Task: estimate the r²SCAN+rVV10 result for a (0001) slab of trigonal Co2Zn [P-3m1].
Answer: surface energy γ 1.75 J/m^2

Task: estimate the DFT (r2SCAN) result for a (11-21) slab of hexagonal VN [P-62m].
Answer: surface energy γ 2.55 J/m^2

Q: What does DFT (r2SCAN) give for a (12-30) slab of hexagonal Pr3Lu3CrSbTe [P-6]?
A: The surface energy γ is 0.94 J/m^2.

Task: estimate the DFT (r2SCAN) result for a (02-21) slab of rhombohedral ScTiMn4 [R3m].
Answer: surface energy γ 1.69 J/m^2